crystal; space group; theory; result
LaBiO3; P21/m; DFT-r2SCAN; "electron effective mass along b 1.1 m0; effective mass of electrons at an angle of 13° to [10−1] 1.9 m0; effective mass of electrons at an angle of 21° to [101] 4.4 m0"
RbCeCdTe3; Cmcm, #63; r2SCAN+rVV10; "electron effective mass along [100] 12 m0; conduction-band effective mass along c 21 m0"
BaCuF4; I4/mcm, #140; DFT-r2SCAN; m_e* (∥ ab) 27 m0
SrSO4; P6_422, #181; DFT-r2SCAN; "m_e* (∥ ab) 0.62 m0; conduction-band effective mass along c 0.64 m0"
BaSrMgSbAs; Cmc2_1, #36; r2SCAN+rVV10; "electron effective mass along [100] 0.22 m0; conduction-band effective mass along c 0.74 m0; electron effective mass along b 0.93 m0"
RbCeSe2; P63/mmc; r2SCAN+rVV10; m_e* (∥ ab) 12 m0
KTl2AgF8; Pmmm; DFT-r2SCAN; "electron effective mass along [100] 0.44 m0; conduction-band effective mass along c 0.44 m0; electron effective mass along b 0.75 m0"
C10H15N3O8; P1, #1; r2SCAN+rVV10; "effective mass of electrons at an angle of 12° to [111] 7.4 m0; effective mass of electrons at an angle of 24° to [1−11] 13 m0; effective mass of electrons at an angle of 28° to [11−1] 20 m0"